Calculations on (CH3)2NNH2 on the (111) surface of rhodium precovered with 9.9 fluorine atoms per nm² (periodic surface cell of 1.01 square nanometres) with rev-vdW-DF2 yield a minimum adsorbate–surface N–Rh distance of 2.30 Å, a d(C–N) in the adsorbate of 1.45 Å and a N–N bond length in the adsorbate of 1.33 Å.